Simulation summary

[PBE0-D3(BJ)/SMD//B3LYP-D4] the aqueous cleavage of the Ga-P bond of Ga(OH)2(H2O)-PH2 (a cluster model of GaP) by H3PO4, 6 further explicit waters, etchant at 1 mol/L, a path on which the metal first binds the new group (remark: this method missed its lab check; in ωB97M-V/SMD it lies below a neighboring minimum, so is no barrier from that side; includes the metal's uptake of water; the metal may hold too few waters): ΔG(separated reactants → Ga-P cleavage TS3) at 25 °C = -11.6 kJ/mol
[r²SCAN-D4/SMD//B3LYP-D4] Si–Sb bond cleavage in SiF3–SbH2 (cluster model of Sb-doped Si) by aqueous HF2⁻, 3 added explicit waters, c(etchant) = 1 mol/L, along the associative path (remark: this method missed its lab check; the vibrations don't confirm a saddle): ΔG(separated reactants → Si-Sb cleavage TS3) at 25 °C = -1.7 kJ/mol
[ωB97M-V/SMD//B3LYP-D4] the aqueous cleavage of the Si-N bond of Si(NH2)2F-NHSiH3 (a cluster model of silicon nitride) by H2PO4⁻, 3 further explicit waters, etchant at 1 mol/L, associative path (remark: this method missed its lab check; no saddle was found, so a constrained structure stands in for it): ΔG(separated reactants → Si-N cleavage TS3) at 25 °C = 18.5 kJ/mol
[ωB97M-V/SMD//B3LYP-D4] Si(OH)F2-CH2SiH3 Si-C bond oxidation by aqueous H2O2 with F⁻, cluster model of SiC or SiCO, 3 additional explicit water molecules, 1 M preassociated etchant, stepwise oxidation (remark: this method missed its lab check; probably too high, as this functional overestimates saddles with a long O-O bond): Gibbs energy of the third transition state relative to the separated reactants (C-O forms, Si-C breaks, O-O breaks and H transfer, 25 °C) = 120.1 kJ/mol